Computed values

With harmonic transition-state theory on optB88-vdW//rev-vdW-DF2, we obtain for H loss from cyclo[CH₂CH₂CH₂CH₂CH₂CH₂CH₂CH₂]* to the surface, giving cyclo[CH₂CH₂CH₂CH₂CH₂CH₂CH₂CH]* + H*, on Ru(0001) (remark: the same calculation in rev-vdW-DF2 missed its lab check on barriers) a log10 of the forward rate constant in s⁻¹ at 200 °C of 5.5, a log10 of the forward rate constant in s⁻¹ at 300 °C of 6.8, a log10 of the forward rate constant in s⁻¹ at 400 °C of 7.7, a log10 of the site-normalized backward rate constant in s⁻¹ at unit coverages, 300 °C of 6.3 and a log10 of the fraction of gas-phase collisions with the surface that lead to reaction at 300 °C of -1.5.
Calculations on SiHBr₃* dissociation to SiBr₃* + H* at the (110) surface of molybdenum with harmonic transition-state theory on RPBE//rev-vdW-DF2 (remark: it probably has a faster way to split; the saddle is mainly another motion than the bond's breaking; further bonds break past the saddle; the reactant is unbound in this method, so this means little) yield a log10 of the forward rate constant in s⁻¹ at 200 °C of 13.0, a log10 of the forward rate constant in s⁻¹ at 300 °C of 13.1 and a log10 of the forward rate constant in s⁻¹ at 400 °C of 13.1.